Computed values

- K2Te2O7 in Imma: r²SCAN energy spacing of the two uppermost valence bands 0.10 eV
- LaBi2O4At in P4/mmm: r²SCAN energy spacing of the two uppermost valence bands 0.70 eV
- KLi2LaBr6 in R3: r2SCAN+rVV10 energy spacing of the two uppermost valence bands 0.00 eV
- LaMg3Bi3 in P63/m: r2SCAN+rVV10 energy spacing of the two uppermost valence bands 0.35 eV
- AcGaSe3 in C2/m: r2SCAN+rVV10 energy spacing of the two uppermost valence bands 0.03 eV
- Bi2Mo2O7(TeO3)2 in P-1: r²SCAN energy spacing of the two uppermost valence bands 0.00 eV
- Rb3InSb2 in Ibam: r2SCAN+rVV10 energy spacing of the two uppermost valence bands 0.01 eV
- Tm2H4S in R-3m: r²SCAN energy spacing of the two uppermost valence bands 2.17 eV
- YSeF in P4/nmm: r²SCAN energy spacing of the two uppermost valence bands 0.00 eV
- ordered Ge0.5Si0.5 in P-3m1: r²SCAN energy spacing of the two uppermost valence bands 0.00 eV
- Bi3InTe6 in R3m: r2SCAN+rVV10 energy spacing of the two uppermost valence bands 0.21 eV
- LaPtSbO6 in P312: r²SCAN energy spacing of the two uppermost valence bands 0.07 eV
- C34H28O16 in P-1: r2SCAN+rVV10 energy spacing of the two uppermost valence bands 1.13 eV
- InTaTeO5(TeO3) in Pca21: r²SCAN energy spacing of the two uppermost valence bands 0.52 eV
- Li3AlGeO5 in Pna21: r²SCAN energy spacing of the two uppermost valence bands 0.00 eV
- Ag3SbCl8 in C222: r2SCAN+rVV10 energy spacing of the two uppermost valence bands 0.29 eV